{"compound": "Rh atom dissolved interstitially in amorphous ZrO2", "system": "q = +3, midgap Fermi level, mean over the most stable site in each supercell", "method": "HSE06 on r²SCAN geometries", "remark": "not checked against measurements; a learned potential made the glass", "solution energy relative to a free Rh atom [eV]": -3.51}
{"compound": "orthorhombic RhSi", "space_group": "#62", "system": "Cr_Rh defect", "method": "PBEsol on r²SCAN geometries", "remark": "not checked against measurements", "Cr impurity formation energy, referenced to bulk Cr and bulk Rh [eV]": 1.75}
{"compound": "NiSi2", "space_group": "Fm-3m", "system": "Os on Si's site, rich limits set by the pure elements or spontaneous vacancies, ignoring other compounds", "method": "r²SCAN", "remark": "not checked against measurements", "dissolution energy of Os from bulk Os (Ni-rich) [eV]": 0.17, "dissolution energy of Os from bulk Os (Si-rich) [eV]": 0.34}
{"compound": "cubic Nb", "space_group": "#229", "system": "Ag_i defect", "method": "PBEsol on r²SCAN geometries", "remark": "not checked against measurements", "E_sol(Ag) vs. bulk Ag [eV]": 4.36}
{"compound": "tetragonal Ru2Al3", "space_group": "#139", "system": "Cr_Al defect, most favorable crystallographically distinct site, rich conditions limited only by the pure elements or spontaneous vacancies, no other intermetallics or compounds included", "method": "PBEsol on r²SCAN geometries", "remark": "not checked against measurements", "dissolution energy of Cr from bulk Cr (Ru-rich) [eV]": 0.57, "dissolution energy of Cr from bulk Cr (Al-rich) [eV]": 1.69}
{"compound": "orthorhombic Mo2C", "space_group": "#60", "system": "Li_i defect", "method": "RPBE on r²SCAN geometries", "remark": "not checked against measurements", "E_sol(Li) vs. bulk Li [eV]": 2.97}
{"compound": "tetragonal TiAlN2", "space_group": "#141", "system": "Fe_Al defect, ordered alloy", "method": "r²SCAN", "remark": "not checked against measurements", "Fe impurity formation energy, referenced to bulk Fe and bulk Al [eV]": 1.83}
{"compound": "hexagonal TaB2", "space_group": "#191", "system": "F_i defect, minimum-energy position, CN = 1 (F–B), via dissociation of HF into dissolved F and free H2", "method": "r²SCAN+rVV10 on rescaled r²SCAN geometries", "remark": "not checked against measurements; the real crystal is probably full of vacancies, unlike this ideal one", "heat of solution without zero-point correction [eV]": 6.01, "zero-point-corrected dissolution energy (zero-point term from r²SCAN) [eV]": 5.98}
{"compound": "a-As2Se3", "system": "one N2 molecule, site of lowest insertion energy in one supercell, nearest atom of the unperturbed glass 3.27 Å from its center, tightest contact N–Se 3.38 Å", "method": "r²SCAN on r²SCAN+rVV10 geometries", "remark": "not checked against measurements; a learned potential made the glass", "energy of solution from the gas phase (negative if energetically favourable) [eV]": 0.07}
{"compound": "NbB2", "space_group": "P6/mmm", "system": "Zr on Nb's site", "method": "r²SCAN", "remark": "not checked against measurements; the ideal crystal is unstable in this method", "Zr impurity formation energy, referenced to bulk Zr and bulk Nb [eV]": -0.88}
{"compound": "tetragonal Ti2CN", "space_group": "#141", "system": "F bound to the Ti vacancy, F at Ti vacancy, 5 Ti and 1 C neighbours, host C displaced off lattice sites, vacancy formation included, F2 gas and elemental Ti references", "method": "r²SCAN", "remark": "not checked against measurements", "heat of solution without zero-point correction [eV]": 2.72, "solution energy E_sol including zero-point energy [eV]": 2.74}
{"compound": "hexagonal Ti2AlN", "space_group": "#194", "system": "Bi_N defect", "method": "RPBE on r²SCAN geometries", "remark": "not checked against measurements", "dissolution energy of Bi with bulk Bi and N2 as reference states [eV]": 10.72}